| formula | theory | remark | enthalpic barrier at 298 K from infinitely separated reactants along the singlet reaction path [kJ mol⁻¹] |
|---|---|---|---|
| gas-phase ligand exchange Ta((CH3)3CN)(N(CH3)2)3 + SiH2Cl2 → TaH((CH3)3CN)(N(CH3)2)2 + SiHCl2N(CH3)2 | ωB97M-V//ωB97X-D3(BJ) | not checked against measurements | 19.7 |